With PBEsol, we obtain for Sn4PbO9 [C2] (remark: without LO-TO splitting) an ω_max(Γ) of 784 1/cm.
Calculations on ZrSi4C5 [I-4] with HSE06 (remark: without LO-TO splitting) yield an ω_max(Γ) of 823 1/cm.
Calculations on In4LaCa [Imm2] with HSE06 (remark: without LO-TO splitting) yield an ω_max(Γ) of 164 1/cm.
With SevenNet-l3i5 (machine-learned potential), we obtain for Ni2ZrSi2 [I4/mmm] (+2.4% biaxial strain in the (001) plane, other dimensions held) (remark: without LO-TO splitting) an ω_max(Γ) of 447 1/cm.